Computed values

Within PBE, the (101) facet of KFe2As2 [I4/mmm] (3.6 Å thin film) is found to have an average DOS within approximately ±0.2 eV of the Fermi level of 0.646 states/eV per atom, a spin polarization ratio near the Fermi energy of -75.76 % and a maximum atom-resolved spin moment of 2.146 μ_B.
A neutral Se_Pt center (site 3 of 3) in a sheet of PtSeTe (36-atom simulation cell, with respect to the elemental phases) was studied in PBE, where its formation enthalpy equals 1.6 eV.